r²SCAN predicts that the (100) surface of CrAsTe (Pca2_1) (9.4 Å thin film) has a net spin moment of 1.0 μB/atom.
r2SCAN+rVV10 predicts that the (110) surface of NbCr (Pm-3m) (6.5 Å thin film) has a net spin moment of 0.8 μB/atom.
r²SCAN predicts that the (001) surface of BaAuBiSe3 (P2_1/m) (9.1 Å thin film) has an electron affinity (EA) of 3.8 eV.
r2SCAN+SOC gives the (100) surface of PdCuIn4 (I422) (13.2 Å thin film) a WF of 4.2 eV.
r2SCAN+D3(BJ) gives a free-standing 2D crystal of NpSeO5 (P2_1/m) (1L) an E_vac − E_VBM of 6.7 eV.
PET-MAD-S 1.6 (machine-learned potential) predicts that Ag5Cu4 (P31m) has an E_f of 0.1 eV atom⁻¹.
HSE predicts that the (10-10) surface of IrRhPd (P-3m1) (9.4 Å thin film) has a WF of 5.1 eV.
MACE-MPA-0 (machine-learned potential) gives a germanium-on-gallium substitution (Ge_{Ga}) (next to 2 Ca, 8 Ga and 2 Ir) in CaIrGa4 (Pmma) (1 out of 16) an energy of substitution of 0.3 eV.
HSE gives a rubidium-on-cesium substitution (Rb_{Cs}) in CsReF8 (P4/nmm) (1 out of 4) an energy of substitution of 0.2 eV.
GGA-PBEsol gives a tungsten-on-cobalt substitution (W_{Co}) in alpha′-CoFe (1 out of 16) a unit cell dimension a of 2.812 Å, an average distance from the impurity site to the 8 nearest atoms of 2.478 Å and a relative variation of the volume per atom of 1.160 %.
HSE gives a bismuth-on-antimony substitution (Bi_{Sb}) in Hf6InSb (Pm-3) (1 out of 4) a DOS within ~0.4 eV of EF of 0.831 states/eV per atom.
optPBE-vdW predicts that a (111) surface slab of Mn3Rh (approximately 8 Å thick, with Fe on the outermost Mn sites) (remark: doubtful) has a DOS within ~0.2 eV of EF of 1.294 states/eV per atom, a spin polarisation of the electronic states near the Fermi level of -17.16 % and a max. atomic spin moment ms of 2.059 μB.
HSE gives Fe4Pt4Pd2Mn5Ni (P2/m) (remark: not the ground state; doubtful: it includes the strain energy of another functional's geometry) an alloy formation enthalpy from the C2/m parent compounds Fe2Pt2PdNi3 and Fe2Pt2PdMn3 of -38.72 meV per atom.
HSE gives Mg2Cd8S6Te3Se (Pm) a mean nearest-neighbour (NN) distance of selenium for a coordination number of 4 of 2.626 Å and a mean nearest-neighbour (NN) distance of tellurium for a coordination number of 4 of 2.754 Å.
HSE gives MgRh5Zn4 (P4/mmm) (remark: doubtful: it includes the strain energy of another functional's geometry) an E_f of -0.6 eV atom⁻¹.
GGA-PBEsol gives rock salt DyS (remark: not the ground state) a net spin moment of 2.2 μB/atom.